tugarinovite (MoO₂), (010) face / DFT-r2SCAN / surface energy: 1.7 J/m2
triclinic GaFe₂La₂Ge₃ [P1, triclinic] / DFT-r2SCAN / net magnetic moment: 0.0 μB/atom
tetragonal GaFeIr₂ [P4₂/mmc, tetragonal] / DFT-r2SCAN / net magnetic moment: 0.6 μB/atom
orthorhombic NbGdSiN₄ [Pna2₁, orthorhombic] / DFT-r2SCAN / density: 5.48 g/cm³ / energy above competing phases: 95 meV/atom / cohesive energy: 6.23 eV/atom
Pd8Si [I4/mmm] / DFT-r2SCAN / computed band gap: 0.0 eV
trigonal SnHgSr [P3m1, trigonal] / r²SCAN+rVV10 / density: 7.39 g/cm³ / cohesive energy: 2.66 eV/atom / states at Fermi level: 0.436 per eV per atom
BaCo2GeO6 [P-31m], no spin / r²SCAN+U / formation energy: -1.9 eV/atom
monoclinic Ti₄HfN [C2/c, monoclinic], (10-1) face / DFT-r2SCAN / surface energy: 2.4 J/m2
Co2Al2S5 [Pmc21] / r²SCAN+rVV10 / volume: 19 Å³/atom
Mn4Ni3Cu8Au [P4/mmm] / DFT-r2SCAN / largest atomic moment: 3.80 μB / magnetisation: 0.00 T / size of the spin polarisation at Fermi level: 0.00 % / lead of parallel spins over the best other order: -54 meV per magnetic atom
NaPmO2 [R-3m] / DFT-r2SCAN (remark: 4f moments left out) / net magnetic moment: 0.0 μB/atom
cubic Cu₄MgY [F-43m, cubic], (331) face / DFT-r2SCAN / surface energy: 1.5 J/m2
monoclinic Ag₂Fe₃HfAs₄ [Pm, monoclinic] / r²SCAN+rVV10 / volume: 17 Å³/atom
tetragonal Al₄Cu₂Fe₃Mg [P4/mmm, tetragonal] / r²SCAN+rVV10 / bulk modulus: 110 GPa
rhombohedral GaAgS₂ [R-3m, rhombohedral], (01-15) face / DFT-PBEsol (remark: perhaps lowered by a distortion) / surface energy: 0.3 J/m2
BaCo2O3 [Cmc21] / r²SCAN+U / volume: 15 Å³/atom